1. Rb2TeCl2Br4 (space group I4/m): SCAN+rVV10 calculated E_g^dir 2.508 eV